Simulation summary

r2SCAN meta-GGA gives the Mössbauer hyperfine parameters of 197Au in VPd₂Au [Cmcm, #63] a quadrupole splitting (Au) of 0.84 mm/s, a field gradient Vzz (Au) of 7.62 ×10²¹ V/m² and a field gradient's asymmetry (Au) of 0.46.